First-principles data

[r2SCAN] ordered K1.5Na0.5SeO4 (C2/c, monoclinic): E_f = -1.54 eV atom⁻¹